non-crystalline In-Ga oxide of metal composition In:Ga = 2:1, O atom (neighbours In at 2.05 Å (which has 4 O), Ga at 2.16 Å (5 O), In at 2.19 Å (5 O), In at 2.53 Å (6 O)), defect-free, melt-quenched sample 6; r2SCAN (remark: not checked against measurements; a learned potential made the glass); initial-state O 1s core-level binding energy shift relative to the O average in the defect-free film 0.25 eV
rutile (titanium dioxide), palladium substituting for titanium ($\mathrm{Pd_{Ti}}$), charge -2, spin 1, about D2h symmetry, nucleus: Ti with 6 O at 1.86 to 2.03 Å, 3.53 Å from the atom with the most spin, mean of 4 alike; r2SCAN on HSE06 geometries (remark: not checked against measurements); ⁴⁷Ti quadrupolar coupling constant 16.9 MHz
amorphous In-Zn oxide (In:Zn = 2:1), In atom (neighbours O at 2.08, 2.10, 2.21, 2.22, 2.30 and 2.33 Å; nearest metal Zn at 2.97 Å; 2.53 Å from the defect) at an O vacancy (charge +2; the missing O was bonded to 3 In and 1 Zn; nearest metals In at 2.0 Å, Zn at 2.4 Å, In at 2.5 Å, In at 2.6 Å and Zn at 3.2 Å); r2SCAN (remark: not checked against measurements; a learned potential made the glass; without the cell's charged background, about 0.2 eV higher per unit of positive charge; with the core hole its sign may differ); initial-state In 1s core-level binding energy shift relative to the In average in the defect-free film 0.20 eV; In 1s binding energy shift in the initial-state approximation, relative to the same atom without the defect 0.44 eV
silicon (Si) (space group Fd$\bar{3}$m), cleavage along a (111) plane doped with As at Si sites, Γ_As = 3.9 nm⁻² (1 per 2 primitive 2D cells), cell charge q = 0, cleaved between atomic planes spaced by 2.36 Å; r2SCAN+rVV10 on r2SCAN geometries (remark: not checked against measurements; may depend on the slab's thickness; less certain, as the guest may lift the face's reconstruction); change in relaxed cleavage energy per arsenic atom (energy of segregation from the crystal to the cleaved surface, negative means embrittlement) -1.80 eV; relative shift of the relaxed separation work from the pure-crystal value -34.0 %; relaxed W$_{sep}$ (total for the two surfaces) 2.18 J/m²
vacant O site at the (110)-oriented 180° domain wall in tetragonal-phase PbTiO$_{3}$, epitaxially strained to SrTiO$_{3}$ (a and b fixed), charge state q = +2, defect at fractional coordinates (0.5, 0.5, 0) of the non-polar parent cell, one defect per 91 Å² of wall; r2SCAN+rVV10 (remark: not checked against measurements); E$_{b}$ of the pristine domain wall (same wall area) 0.339 eV
amorphous Ga$_{2}$O$_{3}$ (a-Ga$_{2}$O$_{3}$), O atom (bonded to 3 Ga at 1.81 to 1.99 Å), defect-free, melt-quenched sample 7; r2SCAN (remark: such values missed their lab check; a learned potential made the glass); ¹⁷O QCC (C_Q) 4.62 MHz; electric-field-gradient (EFG) asymmetry η 0.66
HBr adsorbate on the clean (0001) surface of rhenium, associative (non-dissociative) adsorption at 0.95 nm⁻²; r2SCAN+rVV10 (remark: this method missed its lab check; at best metastable, as a reacted form is lower in r2SCAN+rVV10); adsorption energy E$_{ads}$ (negative = exothermic) -0.52 eV
iodine transfer from adsorbed SiI$_{3}$CH$_{3}$ to the Si-terminated HfSi(210) surface (b < c < a setting) to form adsorbed SiI$_{2}$CH$_{3}$; harmonic transition-state theory on rev-vdW-DF2 (remark: this method missed its lab check on barriers; it probably has a faster way to split; no saddle was found on the path); log10 of the backward rate constant in site⁻¹ s⁻¹ at 300 °C and unit coverages 4.8; log10 of the fraction of gas-phase collisions with the surface that lead to reaction at 300 °C 0.0
reaction Ni(CH2CHCH2)* + H* → Ni* + CH3CHCH2* on Ni/Si-terminated NiSi(010) (axes b < a < c); optB88-vdW//rev-vdW-DF2 (remark: the same calculation in rev-vdW-DF2 missed its lab check); barrier height from the separately adsorbed reactants 1.03 eV
gallium arsenide (GaAs), tellurium-zinc pair ($\mathrm{Te_{As}}$–$\mathrm{Zn_{Ga}}$), ground-state configuration in each charge state; r2SCAN; relaxation volume of the defect with charge 0 11.1 Å3; rate of change of formation energy with (001) in-plane biaxial tensile strain at charge 0 -57 meV/%; minimum ∂E$_{form}$/∂ε over orientations, uniaxial tension along [110] with lateral relaxation, charge state 0 -31 meV/%; highest slope of formation energy vs. tensile strain among defect orientations, uniaxial stress along [110], charge 0 -26 meV/%
hexagonal lanthanum oxide (space group P$\bar{3}$m1), strontium-yttrium pair ($\mathrm{Sr_{La}}$–$\mathrm{Y_{La}}$), charge 0, spin 1/2, about C1 symmetry, nucleus: La with 7 O at 2.36 to 2.73 Å, 2.66 Å from the atom with the most spin; PBEsol on HSE06 geometries (remark: a lower, rearranged state exists; the isotropic part lacks core polarization); ¹³⁹La Fermi contact hyperfine coupling -10.2 MHz; lanthanum-139 axial hyperfine parameter b (with A∥ = a + 2b) -0.69 MHz
the reaction Al(EtCp)(CH3)* → Al(CH3)* + (EtCp)* on Al-terminated Ni2Al3(10-11); harmonic transition-state theory on r2SCAN+rVV10//rev-vdW-DF2 (remark: the same calculation in rev-vdW-DF2 missed its lab check on barriers); log10 of the backward rate constant in site⁻¹ s⁻¹ at 300 °C and unit coverages 1.9
rhombohedral Bi2Se3 (space group R-3m), interstitial Si; DD-RSH-CAM + a hydrogenic model with r2SCAN's band mass (remark: a lower state may be missing; spin-orbit coupling matters here, and is left out; this method missed its lab check); (+/2+) level relative to the valence band maximum 0.75 eV; (+/2+) level's depth below the conduction band minimum 0.00 eV; (0/+) level relative to the valence band maximum 0.75 eV; (0/+) level's depth below the conduction band minimum 0.00 eV
Pd_4/NiAl(110) (clean surface), lowest total energy among the structures sampled, no cluster-surface reaction; r2SCAN+rVV10 (remark: this method missed its lab check; a larger cell may hold a lower, longer shape); energy gain per atom on clustering of isolated adatoms (positive if clustering is favourable) 0.14 eV; ΔE for detaching one adatom to infinite separation on the surface 0.31 eV; per-atom atomisation energy of the adsorbed cluster into gas-phase atoms, leaving the clean slab 4.36 eV; fragmentation energy into adsorbed clusters of 2 and 2 atoms 0.38 eV
aluminum nitride (AlN), iridium substituting for aluminum ($\mathrm{Ir_{Al}}$), spin state with total moment 1 μB for defect charge +1 and 2 μB for defect charge 0; DD-r2SCAN (remark: such values missed their lab check); PL FWHM (0 K, electron capture, initial charge +1) 0.53 eV; PL band width W(0 K) for hole capture by the 0 state 0.51 eV
non-crystalline In-Zn oxide of metal composition In:Zn = 5:1, In atom (bonded to 6 O; 3.80 Å from the defect) at interstitial H (charge -1; as a hydroxyl; nearest metals Zn at 2.4 Å, Zn at 2.4 Å, Zn at 2.5 Å, In at 2.5 Å and In at 3.1 Å); HSE06 on r2SCAN geometries (remark: such values missed their lab check, which had only other elements; a learned potential made the glass; metals trap two of the electrons, and in HSE06 such forms are almost never as stable as charge +1; includes a lasting rearrangement of the glass); quadrupole coupling constant C_Q of ¹¹⁵In -139 MHz
GaN:Mg,Ti (16.7 and 16.7 cat%, respectively), layered hexagonal structure with the layers fixed flat, epitaxially strained to the (0001) plane of the wurtzite phase at 0% biaxial strain, single Ga$_{32}$Mg$_{8}$Ti$_{8}$N$_{48}$ SQS; LDA (remark: not checked against measurements); lattice parameter a 3.203 Å; c lattice parameter 4.748 Å
Ge4Se3S (space group P-1), vanadium (V, which isn't a vacancy) on Ge's site, an ordered alloy, on the 2i site with 1 S + 2 Se neighbours at a mean 2.53 Å, with the pure elements as reservoirs; r2SCAN+rVV10 with HSE06 band edges (remark: not checked against measurements); ΔH$_{f}$ (E$_{F}$ = E$_{VBM}$ + E$_{g}$/2) -0.85 eV; energetically most favorable charge state, Fermi level halfway between VBM and CBM 0.00 e
Al$_{4}$AsSb$_{3}$ (space group P$\bar{4}$3m), barium substituting for aluminum ($\mathrm{Ba_{Al}}$), ordered phase of the alloy; DD-RSH-CAM; nearest-neighbor Ba-As distance (charge state +1) 2.97 Å; off-center displacement of Ba (charge state +1) 1.05 Å; nearest-neighbor Ba-As distance (charge state 0) 2.97 Å; off-center displacement of Ba (charge state 0) 0.95 Å; nearest-neighbor Ba-As distance (charge state -1) 3.04 Å; off-center displacement of Ba (charge state -1) 0.88 Å
non-crystalline In-Ga oxide of metal composition In:Ga = 3:1, O atom (neighbours In at 2.12 Å (which has 5 O), In at 2.15 Å (5 O), In at 2.21 Å (5 O), In at 2.58 Å (7 O)), defect-free, melt-quenched sample 5, broadened by 1 eV, energy scale aligned to the experimental peak of ZnO; r2SCAN with half a core hole (remark: such values missed their lab check; a learned potential made the glass); O K-edge onset energy (σ = 0.25 Mb) 530.86 eV; O K-edge XAS centroid (528–548 eV) 538.13 eV; E$_{peak}$ (O K-edge XAS, peak 1 of 3) 532.8 eV; O K-edge NEXAFS peak energy (2nd peak out of 3) 536.6 eV; O K-edge XANES peak position (peak 3 of 3) 543.7 eV
gallium nitride (GaN), cadmium-phosphorus pair ($\mathrm{Cd_{Ga}}$–$\mathrm{P_{N}}$), charge 0, spin 1/2, about Cs symmetry, nucleus: Cd with 3 N at 2.12 to 2.13 Å and 1 P at 2.42 Å, part of the defect, 2.42 Å from the atom with the most spin; r2SCAN on HSE06 geometries (remark: the isotropic part lacks core polarization); isotropic hyperfine parameter a(¹¹¹Cd) 261 MHz; anisotropic ¹¹¹Cd hyperfine coupling constant b (A∥ = a + 2b) -71.2 MHz
yttrium monosilicide (YSi) (space group Cmcm), randomly distributed substitutional Y on Si sites, 12% of Si sites, equivalent to 6.2 per 100 total lattice sites; PBEsol; typical d$_{NN}$(Si–Si) 2.48 Å; typical interatomic distance from silicon to the closest yttrium atom 2.89 Å; typical d$_{NN}$(Y–Y) 3.25 Å
HfO$_{2}$-on-germanium system with (001) substrate orientation, Ge atom (bonded to 3 Ge at 2.50 to 2.54 Å; 0.0 Å from the defect's centre; 0.2 Å into the Ge from the interface) at a Ge dangling bond (backed by three Ge) (charge -1; 0.2 Å into the Ge from the interface) in a stack; PBEsol ΔSCF on HSE06 geometries (remark: atoms' shifts narrowly missed their lab check; one small model of the interface; includes a wider rearrangement of the stack); Ge 2p BE shift vs. the same atom without the defect -0.64 eV; initial-state component of the Ge 2p CLS vs. the same atom in the defect-free cell -0.56 eV; Ge 2p chemical shift due to final-state effects, relative to the same atom in the defect-free system -0.08 eV
Nb_6/TaC(100) (clean surface), lowest total energy among the structures sampled, no cluster-surface reaction; r2SCAN+rVV10 (remark: this method missed its lab check; the program warned about an electronic state); energy gain per atom on clustering of isolated adatoms (positive if clustering is favourable) 1.59 eV; ΔE for detaching one adatom to infinite separation on the surface 2.36 eV; excess energy per atom relative to the bulk metal 0.84 eV; per-atom atomisation energy of the adsorbed cluster into gas-phase atoms, leaving the clean slab 5.92 eV; fragmentation energy into adsorbed clusters of 4 and 2 atoms 1.66 eV; fragmentation energy into adsorbed clusters of 3 and 3 atoms 3.36 eV